PET-OMAD-S (machine-learned potential) gives Zn3Mg3Se5Te (P3m1) (remark: without LO-TO splitting) a highest optical phonon frequency at Γ of 331 cm⁻¹.

N12 predicts that TiRuAl2 (Fm-3m) (remark: without LO-TO splitting) has a highest optical phonon frequency at Γ of 387 cm⁻¹.

DFT (PBEsol) gives CsRbK2ZnAs2 (R3m) (remark: without LO-TO splitting) a highest optical phonon frequency at Γ of 325 cm⁻¹.

DFT-LDA predicts that Pb2STe (Pmn21) (remark: without LO-TO splitting) has a highest optical phonon frequency at Γ of 193 cm⁻¹.

PET-OMat-S (machine-learned potential) gives kesterite-type Cu2ZnGeTe4 ((110) plane strained biaxially by +1%, remaining dimensions unchanged) (remark: without LO-TO splitting) a highest optical phonon frequency at Γ of 198 cm⁻¹.

DFT (PBEsol) gives Cs2SeI4 (I4/mmm) (+1.5% isotropic strain within the (001) plane) (remark: without LO-TO splitting) a highest optical phonon frequency at Γ of 151 cm⁻¹.

SevenNet-l3i5 (machine-learned potential) predicts that Ti6O (P-31m) (+1% biaxial strain in the (11-20) plane) (remark: without LO-TO splitting) has a highest optical phonon frequency at Γ of 427 cm⁻¹.

r2SCAN+D3(BJ) gives Hf3Sn2S5Se5 (P3m1) (remark: without LO-TO splitting) a highest optical phonon frequency at Γ of 339 cm⁻¹.